First-principles data

* monoclinic CsKAg2O4 (space group No. 5): HSE06 hybrid DFT density 3.985 g/cm³, mean distance to the nearest neighbour 2.193 Å, lattice constant a 7.025 Å, lattice constant b 9.752 Å, lattice constant c 5.836 Å, β of the conventional cell 109.7 °
* Ag2TiS3 (space group Cmc21): DFT (PBEsol) density 4.789 g/cm³, mean distance to the nearest neighbour 2.308 Å, lattice constant a 11.13 Å, lattice constant b 6.683 Å, lattice constant c 6.709 Å, mean distance from the Ti site to its 4 nearest neighbours 2.279 Å
* tetragonal V2Rh2ZnIn (space group No. 99): r2SCAN meta-GGA density 8.929 g/cm³, mean distance to the nearest neighbour 2.616 Å, mean distance from Zn to its 14 nearest neighbours 3.018 Å, mean distance from In to its 14 nearest neighbours 3.091 Å
* hexagonal Be5Hf (space group No. 191): r2SCAN meta-GGA density 6.115 g/cm³, mean distance to the nearest neighbour 2.232 Å, lattice constant a 4.516 Å, lattice constant c 3.437 Å, mean distance from the Hf site to its 18 nearest neighbours 2.761 Å; vs experiment: density 6.006 g/cm³ (X-ray density), a = 4.519, c = 3.465 Å (D2d)